First-principles data

trigonal LuPdSn in P31m, neutral vacancy on the tin sublattice (V_Sn), vs. pure elements, 27 atoms/cell by HSE06 hybrid DFT (remark: doubtful: it includes the strain energy of another functional's geometry) -> defect formation energy 2.28 eV
orthorhombic RaAg₂SnSe₄ in I222, neutral selenium on the silver site (Se_Ag), vs. pure elements, 32 atoms/cell by HSE06 hybrid DFT (remark: doubtful: it includes the strain energy of another functional's geometry) -> defect formation energy 1.50 eV
tetragonal SrTiO₃ in I4/mcm, tungsten substitutional on strontium (W_Sr), 1 in every 8 substituted by r2SCAN meta-GGA (remark: doubtful: differences from other cells or methods may come from unequal k-meshes, smearings or other settings) -> largest spin moment on one atom 1.482 μB
Rb2LiCoCl6 in P-3m1 by r2SCAN meta-GGA (remark: doubtful) -> mean electron mass 2.16 electron masses